When Cs<sub>3</sub>KPb<sub>2</sub>O<sub>6</sub> (Pm) is calculated with PBEsol (remark: doubtful: the cell and its end members may not have kept one structure), the energy of mixing from Cs2PbO3 and K2PbO3 in the Cmcm structure is 3.940 meV/atom.